Computed values

| Crystal | Space group | System | Theory | Remark | Result | measured |
|---|---|---|---|---|---|---|
| SnSe | - | thin (110)-oriented layer, thickness of about 8 Å, with substitution of the outermost Se by S | AM05 | - | electron affinity (EA) 3.70 eV | - |
| MoN | P6₃/mmc | - | DFT (r2SCAN) | - | a-axis lattice constant 2.846 Å; c-axis length 11.39 Å | - |
| ZrSnTe₁₀ | Amm2 | - | rev-vdW-DF2 | - | average volume per atom 34.3 Å³ per atom | - |
| Zr₂PtPdGa₂ | P6̄m2 | (112̄0) surface plane, 6.7 Å thick | r2SCAN+SOC | - | work function φ 4.56 eV | - |
| Ti3Pd5 | P4/mmm | Cd substituting for Pd (next to 2 Pd and 8 Ti), 1 in 20 | DFT-PBEsol | - | substitutional energy 1.06 eV | - |
| ordered Mg₀.₅Cd₀.₅Te | Pmc2₁ | Se-on-Te substitution (SeTe) (site 1 of 2), with 3.12% selenium | DFT-PBEsol | - | theoretical largest gap near E_F 1.449 eV; theoretical HOMO-LUMO energy gap ΔE_HL 1.449 eV | - |
| Cs₃RbOBr₂ | Immm | - | DFT (r2SCAN) | - | ΔH_mix relative to Rb₄OBr₂ (I4/mmm) and Cs₄OBr₂ (I4/mmm) -10.74 meV/atom | - |
| V2AlN | P63/mmc | neutral V vacancy, 32-atom cell, from the pure elements | DFT-PBEsol | - | energy of formation 1.98 eV | - |
| SrCu3O4 | Pm-3n | - | DFT-PBEsol | - | density of electronic states g(E) within roughly 0.4 eV on either side of the Fermi level 0.418 states/eV per atom | - |
| Al5N4As | Cm | In substituting for Al (next to 4 N), 1 in 15 | r2SCAN+SOC | doubtful: it includes the strain energy of another functional's geometry | substitutional energy 2.87 eV | - |
| Ca2AlGaAs2O2 | Cm | - | HISS | doubtful: it includes the strain energy of another functional's geometry | ΔH_mix relative to CaAlAsO (P63mc) and CaGaAsO (P63mc) 1.002 meV/atom | - |
| L10 NiFe | - | - | DFT-PBEsol | - | density of electronic states g(E) within roughly 0.4 eV on either side of the Fermi level 0.834 states/eV per atom; degree of spin polarisation around E_F -20.13 %; maximum atom-resolved spin moment 2.556 Bohr magnetons | Fe0.5Ni0.5 (alloy, Fm-3m): ordered moment 2.6 μB (for Fe, neutron diffraction and magnetometry) |
| LaYGeSe | R3m | (11-20) surface, 8.4 Å film | DFT (LDA) | doubtful: it includes the strain energy of another functional's geometry | specific surface energy 1.26 J/m^2 | - |
| YInI₆ | C2 | atomically thin sheet, 1-layer slab | r2SCAN+D3(BJ) | - | enthalpy of formation -1.33 eV atom⁻¹ | - |
| Np₂Rh₂In | P4/mbm | (1 0 0) surface plane, 7.5 Å thick | DFT-PBEsol | - | average nearest-neighbor distance 2.713 Å; geometric slab thickness excluding atomic radii 5.931 Å; min. internuclear distance 2.674 Å | - |
| grattarolaite (Fe₃PO₇) | - | F-on-O substitution (FO) (3-fold site), with 14.3% fluorine | mBJ | not the ground state | net μ_spin per cell 14 Bohr magnetons; maximum atom-resolved spin moment 4.120 Bohr magnetons | - |
| ScHf₂Pt₂ | P4/mbm | Mg-on-Sc substitution (MgSc), on 1 of 6 sublattice sites | r2SCAN+SOC | - | density of electronic states g(E) within roughly 0.4 eV on either side of the Fermi level 0.778 states/eV per atom | - |
| YScCSe | R3m | (112̄0) surface plane, 7.1 Å thick | EV93 | - | electron affinity (EA) 2.37 eV | - |
| WFePd6 | P4/mmm | Mn substituting for Fe, 1 in 4 | hybrid DFT (HSE06) | - | net μ_spin per cell 18.14 Bohr magnetons; maximum atom-resolved spin moment 4.534 Bohr magnetons | - |
| V4GaS8 | F-43m | (001) surface, 14.3 Å film | WC | doubtful: it includes the strain energy of another functional's geometry | specific surface energy 0.41 J/m^2 | - |
| Zr₄N₃ | I4/mmm | neutral interstitial C (Cᵢ), 35-atom host supercell | OFR2 | - | density of electronic states g(E) within roughly 0.4 eV on either side of the Fermi level 0.412 states/eV per atom | - |
| Ca3GeN | Pm-3m | neutral N vacancy, 35-atom cell | DFT (LDA) | - | density of electronic states g(E) within roughly 0.4 eV on either side of the Fermi level 0.633 states/eV per atom | - |
| HfPdSi₂ | Pmc2₁ | (0 1 0) surface plane, 7.0 Å thick | hybrid DFT (HSE06) | - | density of electronic states g(E) within roughly 0.2 eV on either side of the Fermi level 0.460 states/eV per atom | - |
| Rb4PtAs2 | R-3m | (11-20) surface, 14.5 Å film | MS-B86bl | - | theoretical E_g 0.00 eV | - |